First-principles data

* amorphous InGaZnO4 (cooled at 270 K/ps), O atom (bonded to 1 In and 2 Ga; 3.34 Å from the defect) at interstitial H (charge -1; as a hydroxyl; nearest metals Ga at 2.3 Å, Ga at 2.3 Å, Zn at 2.4 Å, Zn at 2.5 Å and In at 3.2 Å): LAK on r2SCAN geometries (remark: such values missed their lab check; a learned potential made the glass; metals trap two of the electrons, and in HSE06 such forms are almost never as stable as charge +1; includes a lasting rearrangement of the glass) ¹⁷O quadrupolar coupling constant C_Q 4.93 MHz